HSEsol run on cesium silver bismuth chloride CsAgBiCl₆ [C2], (100) surface, thickness t = 3.6 Å (remark: doubtful: the average over energy may be far from the value at the Fermi level itself, and can even change the other way) finished: density of states within about 0.2 eV of the Fermi energy = 0.626 states/eV per atom
r2SCAN+SOC run on intermetallic Ir₃RhAl₄(100) [I4/mmm], thickness t = 4.2 Å finished: density of states within about 0.2 eV of the Fermi energy = 0.676 states/eV per atom
HSE06 run on intermetallic Ta₅VMo₄(110) [P4/mmm], thickness t = 4.5 Å (remark: doubtful) finished: density of states within about 0.2 eV of the Fermi energy = 0.845 states/eV per atom
PBEsol run on zirconium cobalt sulfide Zr₂CoS₄ [Cm] finished: density of states within about 0.2 eV of the Fermi energy = 0.449 states/eV per atom, near-EF spin polarization = -32.75 %, maximum local spin moment = 0.563 Bohr magnetons
r2SCAN+SOC run on intermetallic ScPd₂Ga(101̄0) [P6₃/mmc], thickness t = 3.7 Å finished: density of states within about 0.2 eV of the Fermi energy = 0.629 states/eV per atom
r²SCAN run on barium gallium silicide Ba₃Ga₄Si₂ [C2/m] finished: density of states within about 0.2 eV of the Fermi energy = 0.417 states/eV per atom
LDA run on Pd3S2 [R32], (10-11) surface, 8.7 Å film finished: density of states within about 0.2 eV of the Fermi energy = 0.451 states/eV per atom
LDA run on intermetallic Y₅Sn₃(100) [I4/mcm], thickness t = 11.9 Å finished: density of states within about 0.2 eV of the Fermi energy = 1.136 states/eV per atom
LDA run on W₂VGeSi₅ [I4mm] finished: density of states within about 0.2 eV of the Fermi energy = 0.271 states/eV per atom
PBEsol run on intermetallic RhPt₃ [I4/mmm] finished: density of states within about 0.2 eV of the Fermi energy = 1.825 states/eV per atom, average band velocity magnitude at EF = 3.622 10⁵ m/s
HSE06 run on intermetallic CoPdNi₄(112̄0) [P3m1], thickness t = 6.3 Å (remark: doubtful: the run may have ended in a false, metastable or unconverged electronic or spin state) finished: density of states within about 0.2 eV of the Fermi energy = 0.200 states/eV per atom, near-EF spin polarization = -5.58 %, maximum local spin moment = 2.254 Bohr magnetons
LDA run on BaPdGe2 [R-3m], (10-10) surface, 12.4 Å film finished: density of states within about 0.2 eV of the Fermi energy = 0.328 states/eV per atom